At the r2SCAN level, Li2HfTiAl4 in P4/mmm shows a total magnetic moment per atom of 0.00 Bohr magnetons per atom.

According to r2SCAN+U, NiTeO3 (nickel tellurite) in P6322 has a total magnetic moment per atom of 0.00 Bohr magnetons per atom.